Compound  Space group  Case  Functional  Unit cell dimension a [Å]  b [Å]  Length of lattice vector c [Å]  Mass density [g/cm3]  Mean nearest-neighbour (NN) spacing [Å]  Minimum first-shell coordination distance d_min of Mo [Å]
MoW  No. 65  [001] axis strained uniaxially by +0.8%  DFT-PBE  3.167  4.476  4.518  14.51  2.742  2.742